Calculated properties

isolated Zn adatom on Pd(111) | transition-state theory on PBEsol (remark: the same calculation in r2SCAN+rVV10 missed its lab check on barriers; only a scale, as the barrier is under 3 kT) | hopping rate per path in the easiest direction at 250 °C 1.3e+11 s⁻¹ | hopping rate per path in the easiest direction at 400 °C 2.4e+11 s⁻¹
HfF<sub>4</sub>(100) with one added HfF<sub>4</sub> unit, reaction HfH2* + 2 F* → HfH2F2(g) at the added Hf atom (originally bonded to 6 F), surface unit cell of 1.52 nm² | RPBE//r2SCAN+rVV10 (remark: not checked against measurements) | desorption energy (E<sub>des</sub>) of the etch product -0.14 eV
outward diffusion of F at the Si-terminated ZrSi2(021) surface, axes c < a < b, 1.6 F atoms/nm², from its most stable site 2.58 to 5.16 Å deep to that up to 2.58 Å deep | rev-vdW-DF2 (remark: not checked against measurements; the saddle leads to a state with a displaced host atom) | E<sub>a</sub> (overall, without ZPE) 0.33 eV | change in the energy barrier on including zero-point energy -0.02 eV | attempt frequency ν<sub>0</sub> (T = 300 °C) 5.9e+12 s⁻¹
an extra Ni atom in amorphous HfSiO4, charge +2, Fermi level at mid-gap, mean over cells' lowest sites | PBEsol on r2SCAN geometries (remark: not checked against measurements; a learned potential made the glass) | E<sub>sol</sub> (ref. bulk Ni) 2.38 eV | solution energy relative to an isolated Ni atom -3.08 eV
orthorhombic titanium monosilicide [Pnma], interstitial He diffusion | r2SCAN+rVV10 on rescaled r2SCAN geometries (remark: not checked against measurements) | classical energy barrier to three-dimensional migration (no ZPE) 1.04 eV | ZPE-corrected 3D migration barrier (ZPE from r2SCAN) 1.07 eV
dissociation of adsorbed C<sub>2</sub>H<sub>6</sub> into 2 adsorbed CH<sub>3</sub> on Ir(100) | RPBE//rev-vdW-DF2 (remark: not checked against measurements) | surface reaction energy ΔE, each adsorbate in its own cell 0.22 eV
orthorhombic molybdenum hemicarbide [Pbcn], Au impurity, chemical potentials bounded by the elemental phases or spontaneous vacancy formation, competing compounds not considered | r2SCAN meta-GGA (remark: this method missed its lab check) | Mo-rich equilibrium activation enthalpy of diffusion via V_Mo, with its most stable site as the zero of energy 4.85 eV | Q (V_Mo mechanism, equilibrium, C-rich, from the most stable site) 4.60 eV
a regular Si-O bond near the interface of HfSiO4 on Si(001), 0.1 Å into the Si from interface 1, the upper (001) face of Si against HfSiO4, total charge 0, reaction: among the atoms of Si-O + H2O, a step that breaks O-H and forms Si-O and O-H | RPBE (remark: one path at one site in one model; a more direct path may be much lower; not checked against measurements) | E<sub>TS</sub> relative to neutral site + H<sub>2</sub>O(g) 2.33 eV
HfS2 (P-3m1) with Nb on 11.1% of the Hf sites (1.7×10²¹ cm⁻³), bulk layered crystal, periodic array of neutral dopants, at the undoped r2SCAN+rVV10 lattice, no spin-orbit coupling | r2SCAN on r2SCAN+rVV10 geometries (remark: not checked against measurements; its carriers are neither clearly free nor bound) | calculated center of gravity of the majority-spin in-gap impurity band relative to the valence-band maximum 1.10 eV | calculated energy of the in-gap impurity band bottom in the majority-spin channel with respect to the valence band edge 0.79 eV | calculated height of the majority-spin in-gap dopant band top above the VB edge 1.38 eV | in-gap impurity band filling (majority spin) 33 % | degree of localisation on Nb of the majority-spin impurity band in the gap 59 % | contribution of the atoms neighboring Nb to the majority-spin in-gap impurity band 16 %
a-In–Ga–Zn–O with cation ratio In:Ga:Zn = 1:4:1, O atom (bonded to 1 In, 1 Ga and 1 Zn; 3.41 Å from the defect) at an O vacancy holding two H (charge +2; as one H on metal and a hydroxyl; the missing O was bonded to 1 In, 1 Ga and 1 Zn; nearest metals Ga at 2.0 Å, In at 2.2 Å, Zn at 2.2 Å, Ga at 3.2 Å and Ga at 3.8 Å) | LAK on r2SCAN geometries (remark: such values missed their lab check; a learned potential made the glass) | ¹⁷O quadrupole coupling C_Q (eQV_zz/h) 5.49 MHz
gaseous La(iPr-fmd), name: (N,N'-diisopropylformamidinato)lanthanum | G0W0@ωB97X-D3(BJ)//ωB97X-D3(BJ) (remark: not checked against measurements; a ground state's spin is unsure) | binding energy of the occupied level numbered 19 from the HOMO, degenerate sets counted once 23.7 eV | binding energy of the occupied level numbered 20 from the HOMO, degenerate sets counted once 24.8 eV | binding energy of the occupied level numbered 21 from the HOMO, degenerate sets counted once 25.5 eV | binding energy of the occupied level numbered 22 from the HOMO, degenerate sets counted once 25.6 eV | binding energy of the occupied level numbered 23 from the HOMO, degenerate sets counted once 27.2 eV | binding energy of the occupied level numbered 24 from the HOMO, degenerate sets counted once 29.4 eV
gas-phase dissociative electron attachment e⁻ + TeMePh → TeMe⁻ + Ph | PBE0-D3(BJ)//ωB97X-D3(BJ) (remark: not checked against measurements) | 0 K thermochemical threshold energy 1.04 eV
amorphous-phase WO<sub>3</sub>, reaction W-O + HCl → W-Cl + H-O of one molecule with one W-O bond, at one 1.69 Å bond picked as typical, with the attacked W bonded to 5 O, and the leaving O to 1 W, with the molecule beside it, before it reacts | r2SCAN+rVV10 (remark: a learned potential made the glass; its cells are open ones, with large voids) | net charge on the attacked W by Bader partitioning 2.98 e | leaving O Bader charge -0.78 e | Bader charge of the molecule-derived Cl -0.35 e | q<sub>Bader</sub>(transferred H) 0.38 e
loss of one H atom from adsorbed CH<sub>3</sub>CH<sub>2</sub>I to the Rh(111) surface, leaving CH<sub>2</sub>CH<sub>2</sub>I* and H*, at a CH<sub>2</sub>CHCH<sub>2</sub> precoverage of 3.0 per nm², 1.01 nm² surface supercell | harmonic transition-state theory on RPBE//rev-vdW-DF2 (remark: any barrier to entering the layer is left out) | log10 of the probability of reaction per impinging gas molecule at 300 °C, provided the layer does not block it -20.8
monoclinic hafnium dioxide, substitutional Ca impurity at the Hf site adjacent to a missing O atom, charge state -1, total spin 1/2, O site with CN = 3 (avg. O–Hf 2.08 Å), point group ≈ C1 | PBEsol on HSE06 geometries | summed spin population Σρ(Ca) 0.12 electrons | summed spin population Σρ(Hf) 0.56 electrons | summed spin population Σρ(O) 0.31 electrons
unterminated a-Al<sub>2</sub>O<sub>3</sub> slab, etch step *AlBr + HBr(g) → *AlBr-Br + H (on 1 Br) (HBr splitting its H-Br bond; once the site has reacted with 1 HBr), initial-state d(Al–O) = 1.71, 1.79, 1.82 Å, d(Al–Br) = 2.27 Å, 1.11 nm² surface cell | r2SCAN+rVV10 (remark: one patch of a glass that a learned potential made) | calculated band gap of the thin slab before the reaction step, including surface states 4.04 eV | calculated E<sub>gap</sub> (thin slab, incl. surface states, TS) 4.12 eV
amorphous SiBCN containing 8 atomic percent hydrogen (modeled as Si<sub>28</sub>B<sub>24</sub>N<sub>54</sub>C<sub>8</sub>H<sub>10</sub>), reaction B-N + HBr → B-Br + H-N of one molecule with one B-N bond, one site selected for a low-lying product, d(B–N) = 1.47 Å, ∠B–N–B = 96° and 118° involving this bond, attacked B with 3 N neighbors, leaving N with 3 B | PBE0-D3(BJ) on r2SCAN+rVV10 geometries (remark: the glass is a bond-switching model; this glass's gap and easiest reactions may be those of defects) | calculated Γ-point band gap of the cell before the molecule is introduced 4.09 eV | calculated Γ-point band gap of the supercell in the pre-reaction complex 4.10 eV
a single Cr adatom at a B step (with a triangular microfacet) of Hf(0001) | transition-state theory on r2SCAN+rVV10 with PBEsol's prefactor (remark: this method missed its lab check on barriers; the slab's magnetism may be an artefact) | jump rate per path over the step edge to the lower terrace at 25 °C 1.3e-07 s⁻¹ | jump rate per path over the step edge to the lower terrace at 100 °C 0.00097 s⁻¹ | jump rate per path over the step edge to the lower terrace at 250 °C 25 s⁻¹ | jump rate per path over the step edge to the lower terrace at 400 °C 7200 s⁻¹
beta-trisilicon tetranitride, interstitial Rh, charge +2, spin 1/2, about Ci symmetry, nucleus: Si with 4 N at 1.70 to 1.78 Å, 2.84 Å from the atom with the most spin, mean of 2 alike | HSE06 hybrid DFT (remark: the isotropic part lacks core polarization) | ²⁹Si Fermi contact term 2.96 MHz | anisotropic HF interaction constant b for ²⁹Si (defined by A∥ = a + 2b) -0.56 MHz
second intermediate in the aqueous cleavage of the Si-N bond of Si(OSiH3)3-NHSiH3 (a cluster model of silicon oxynitride) by H2PO4⁻, 3 further explicit waters, etchant at 1 mol/L, associative path; at this point: adduct | ωB97M-V/SMD//B3LYP-D4 | Si-N WBO (bond to leaving group) 0.43 | IAO-derived charge of the silicon center 1.83 e | IAO charge q(N) of the leaving atom -0.94 e
amorphous indium zinc oxide with an atomic In:Zn ratio of 5:1, O atom (bonded to 4 In; 3.69 Å from the defect) at an O vacancy holding one H (charge +1; as H on metal; the missing O was bonded to 3 In and 1 Zn; nearest metals In at 1.8 Å, In at 2.0 Å, Zn at 2.2 Å, In at 2.4 Å and In at 3.4 Å) | LAK on r2SCAN geometries (remark: such values missed their lab check; a learned potential made the glass; includes a lasting rearrangement of the glass) | ¹⁷O quadrupole coupling C_Q (eQV_zz/h) 2.63 MHz
6-layer MoS<sub>2</sub> nanosheet in an AbA-BcB-CaC-AbA-BcB-CaC arrangement, sites labeled bottom to top, uppercase for anions and lowercase for cations | rev-vdW-DF2 (remark: not checked against measurements; this method probably binds layers somewhat too strongly) | interlayer adhesion energy per interface 22.67 meV/Å²
interstitial oxygen close to the interface of o-Hf<sub>0.5</sub>Zr<sub>0.5</sub>O<sub>2</sub>(100) with amorphous SiO<sub>2</sub>, 0.4 Å into the orthorhombic Hf0.5Zr0.5O2 from interface 1, bonded to 1 Hf + 2 O at charge +2, bonded to 1 Hf + 1 Si + 1 Zr at charge -2 | HISS (remark: one site in one model; the defect moves or rebonds away from this site; its depth differs with its charge; the same calculation in HSE06 missed its lab check) | position of the +1/0 level above the valence-band top of orthorhombic Hf<sub>0.5</sub>Zr<sub>0.5</sub>O<sub>2</sub> 1.98 eV
reaction Ru(C2H5)Cp(CO)2* → Ru(C2H5)Cp(CO)* + CO* on Ru(0001) precovered with 10.1 O per nm², 1.59 nm² surface supercell | harmonic transition-state theory on optB88-vdW//rev-vdW-DF2 (remark: the same calculation in rev-vdW-DF2 missed its lab check on clean surfaces' barriers; any barrier to entering the layer is left out; may be too fast, as any rise to the separated fragments isn't counted) | log10 of the probability of reaction per impinging gas molecule at 300 °C, provided the layer does not block it 0.0
hafnium zirconate [Pc], substitutional C impurity at the O site adjacent to interstitial H, O site, CN = 1 Hf + 2 Zr, ⟨d⟩ = 2.11 Å, M = 0 μB (q = +3) and 1 μB (q = +2), metastable geometry for q = +2 | r2SCAN meta-GGA (remark: it has rearranged away from the named sites; one charge is never the lowest (negative U); this method missed its lab check) | (+3/+2) thermodynamic transition level above the valence band edge 2.15 eV | (+3/+2) thermodynamic transition level below the conduction band edge 2.32 eV
reaction Ru(chd)(CO)3* → Ru(CO)3* + chd* on Al-terminated RuAl(100) precovered with 4.3 C2H5 per nm², 1.61 nm² cell, chd: 1,3-cyclohexadiene | rev-vdW-DF2 (remark: this method missed its lab check on clean surfaces' barriers; the clean surface's value is doubtful; it binds differently on the clean surface) | TS energy shift, covered minus clean surface, gas-referenced 0.59 eV
bixbyite In2O3 [Ia-3], N on O's site next to Zn on In's site, in its lowest form at each charge | HSE06 hybrid DFT (remark: not checked against measurements) | lowest (most negative or least positive) strain derivative of the formation energy among defect orientations, (001) biaxial tension, charge state +4, Fermi level at the valence band maximum -210 meV/% | upper bound over defect orientations of the formation energy change per unit tensile biaxial strain in the (001) plane, charge +4, Fermi level at VBM -139 meV/% | strain derivative of the defect formation energy for uniaxial stress along [110] (tensile strain positive), charge state +4, E<sub>F</sub> at the VBM, minimum over defect orientations -97 meV/% | maximum strain derivative of the defect formation energy over orientations, uniaxial tension along [110], charge state +4, Fermi level at the VBM -20 meV/%
InMe3 adsorbed on AlN(10-10), with one F on each top Al and one H on each top N, coverage 1.08 per nm², intact | r2SCAN+rVV10 (remark: not checked against measurements) | adsorption energy (negative if bound) -0.80 eV
α-arsenic(III) telluride, substitutional Cd impurity at the As site, at the 4i position with 6 Te nearest neighbours, average bond length 2.87 Å, with elemental reservoirs | rev-vdW-DF2 with HSE06 band edges (remark: not checked against measurements) | formation energy (E<sub>F</sub> = E<sub>g</sub>/2) -0.28 eV | favored charge state for the Fermi level at the gap center -1 e
dissociation of adsorbed TiF<sub>4</sub> into adsorbed TiF<sub>3</sub> and F on the H-covered, Al-terminated Al<sub>3</sub>Ti(110) surface (17.1 H nm⁻²), 1.4 nm² surface supercell | RPBE//rev-vdW-DF2 (remark: the layer rearranges into a higher form than its reference, and a lower one may exist; the search may have missed a lower arrangement of the layer) | activation energy (E<sub>a</sub>) relative to the adsorbed reactant state 1.03 eV | TS energy vs. gas-phase reactant 0.64 eV
V_O–S complex near the a-Al<sub>2</sub>O<sub>3</sub>/a-In<sub>3</sub>GaZn<sub>2</sub>O<sub>8</sub> interface, 0.4 Å into the a-Al<sub>2</sub>O<sub>3</sub> from interface 1 | r2SCAN meta-GGA (remark: one site in one model; one charge is only metastable; the glass itself may hold the carrier; the passivant doesn't stay bonded at the defect; includes a wider rearrangement of the stack; its depth differs with its charge; the same calculation in HSE06 missed its lab check) | E(+5/+4) − E<sub>V</sub>, with E<sub>V</sub> of amorphous In<sub>3</sub>GaZn<sub>2</sub>O<sub>8</sub> 0.05 eV
Ge vacancy near the SiO<sub>2</sub>/Si<sub>0.75</sub>Ge<sub>0.25</sub>(110) interface (Si<sub>0.75</sub>Ge<sub>0.25</sub> strained to Si), 2.9 Å into Si<sub>0.75</sub>Ge<sub>0.25</sub> from interface 1, local environment 1 Ge + 3 Si | TASK (remark: one site in one model; a nearby site is lower; a lower state of another sort isn't counted; not converged with the cell's size; the same calculation in HSE06 missed its lab check) | effective electron correlation energy, U_eff, of the defect in charge state 0 0.78 eV